Computed values

Formula & Space group & Case & Method & Remark & Net magnetic moment [μB per atom] & experiment \\
\hline
D019 WCo3 & P6_3/mmc, no. 194 & - & r2SCAN+rVV10 & - & 0.4 & - \\
RhCo5 & P4/mmm, no. 123 & lattice parameters set to RhCu5 values & DFT (r2SCAN) & - & 1.7 & - \\
VMnF6 & R-3, no. 148 & - & DFT (PBEsol) & not the ground state & 0.5 & - \\
CrSeTe & P3m1, no. 156 & - & HSE03 & - & 0.8 & - \\
Au2CrO2 & P-3m1, no. 164 & under biaxial strain of +1% in the (0001) plane, other dimensions fixed & r2SCAN+rVV10 & doubtful: the k-mesh, or the interpolation on it, may be too coarse & 0.5 & - \\
Ni3In & P63/mmc & - & PBEsol+SOC & - & 0.1 & - \\
EuOH & R-3m & -4.5% biaxial strain in the (0001) plane & PBEsol+U & - & 2.0 & - \\
CdMn2TiO6 & R3, no. 146 & - & DFT (PBEsol) & - & 0.8 & - \\
rhombohedral BFO & - & under biaxial strain of +1% in the (10-10) plane & r2SCAN+rVV10 & - & 0.0 & BiFeO3 (perovskite): saturation moment per atom 0.01 μB (in a saturating field, 5 K, weak ferromagnetism of canted antiferromagnet, epitaxial film, SQUID magnetometry) \\
NdIrSi3 & I4mm & on the lattice of NdCoSi3 & DFT (PBEsol) & - & 0.6 & - \\
L12 PtNi3 & Pm-3m, no. 221 & under biaxial strain of +1% in the (001) plane & DFT (r2SCAN) & - & 0.7 & unstrained PtNi3 (Cu3Au type (L1_2), ordered, Pm-3m): saturation moment per atom 0.38 μB (annealed, ordered; extrapolated to 0 K) \\
CuAl2-type iron hemiboride & - & - & DFT (r2SCAN) & - & 1.5 & saturation moment per atom 1.27 μB (0 K, absolute saturation) \\